According to rev-vdW-DF2, the band of the O-H stretch of hydrogen-bonded OH bonded to Hf and Si (one mode per cell) at the reacting site after the step O-HfI3* + H → O-HfI2* + HI (earlier: HfI4 binds at O-H and loses I as HI) on α-cristobalite SiO2(101) with 4.9 single silanols per nm² (1.6 nm² cell) (remark: such values missed their lab check in r2SCAN+rVV10; the product may have lower forms) has a harmonic wavenumber of 3379 cm^-1.